Calculations on the complex formed by a Ga-site vacancy and substitutional S on the As site (V_Ga–S_As) in GaAs (charge -1, spin 1/2, about Cs symmetry, nucleus: As with 4 Ga at 2.45 to 2.47 Å, 4.17 Å from the atom with the most spin, mean of 2 alike) with DFT-HSE06 yield a net spin on the atom (in its Voronoi cell) of 0.021 electrons and a net p spin on the atom (in its PAW sphere) of 0.013 electrons.
With r2SCAN+rVV10, we obtain for the band of the rock of CH2 bonded to C and N (mixed with the rock of CH3 bonded to C; the lower in wavenumber of 2 such; 2 modes per cell) at the reacting site after the step O-SiMe3* + SiH2(NEt2)2 → O-SiH2(NEt2)* + SiMe3(NEt2) (earlier: SiMe3(NMe2) binds at O-H and loses NMe2 as HNMe2) on OH-terminated α-cristobalite SiO2(101) with 4.9 single Si-OH groups per nm² (1.6 nm² surface cell) (remark: the product may have lower forms) a share of the named motion in the band of 45 %.
Calculations on an O atom (neighbours In at 2.11 Å (which has 5 O), In at 2.11 Å (5 O), In at 2.12 Å (5 O); 2.59 Å from the defect) at an O vacancy (charge +2; the missing O was bonded to 4 In; nearest metals In at 2.3 Å, In at 2.5 Å, In at 2.6 Å, Zn at 3.2 Å and In at 3.4 Å) in amorphous oxide with a metal composition of In:Ga:Zn = 4:2:3 with r2SCAN with half a core hole (remark: such values missed their lab check; a learned potential made the glass) yield a shift of the onset of the O K-edge absorption (relative to the same atom without the defect) of 0.09 eV and a shift of the centroid of the O K-edge absorption (relative to the same atom without the defect) of -0.06 eV.
With DFT-HSE06, we obtain for an Pt atom at an interstitial site inside a suspended 2H-MoTe2 monolayer (remark: not checked against measurements) a binding energy of the free neutral atom to the sheet (positive if bound) of 3.20 eV.